{"compound": "TiCl3", "system": "sheet", "method": "HSE06 hybrid DFT", "magnetization M [Bohr magnetons per atom]": 0.25}
{"compound": "tetragonal Fe5Cr2", "space_group": "I4/mmm", "method": "PET-OMat-S (machine-learned potential)", "E_form [eV/atom]": 0.04}